First-principles data

Q: What does r²SCAN ΔSCF on r²SCAN+rVV10 geometries give for a surface Hf atom (bonded to 3 O and 3 F, and to F of the adsorbate; 2.7 Å below the adsorbate-free surface's top heavy atom) beside intact adsorbed HF on a-HfO₂ (6.7 F/nm²) (coverage 0.84 per nm²) (remark: its lab check passed, but had no case like this; one small patch, and a learned potential made the glass; the surface is metastable, as it has a lower form; its calibration, in a metal, may not carry over; at best metastable, as a reacted form is lower; a bond of the surface opens; less sure for a transition metal in a compound)?
A: The core-level Hf 4f7/2 binding energy (from the vacuum level of the adsorbate-free surface, calibrated to one measured line) is 22.70 eV.